Interstitial Cl in ordered Sc$_{0.125}$Al$_{0.875}$N (space group Cm, no. 8) (an ordered alloy) was studied in r2SCAN meta-GGA (remark: the guest may have taken a host atom's site; this charge state isn't settled), where its minimum Cl–Al interatomic distance in charge state +3 equals 2.28 angstrom.